First-principles data

PBEsol gives Al substituting for Li in MgLi3 in Pm-3m (1 in 24) a density of states N(E) averaged over approximately EF ± 0.4 eV of 0.421 states/eV per atom.

LDA gives an isolated sheet of SnSSe in P6_3mc, No. 186 (2L) a cleavage energy Ecl of 0.21 J m-2.